Computed values

When a Zn atom (bonded to 4 O; 3.80 Å from the defect) at an O vacancy holding one H (charge +1; as H on metal; the missing O was bonded to 2 In and 1 Ga; nearest metals Ga at 1.8 Å, In at 2.3 Å, In at 2.4 Å, Ga at 3.3 Å and In at 3.4 Å) in amorphous InGaZnO4 of low density (5.24 g/cm³) is calculated with LAK on r²SCAN geometries (remark: such values missed their lab check; a learned potential made the glass), the electric quadrupole interaction constant C_Q(⁶⁷Zn) is 26.5 MHz.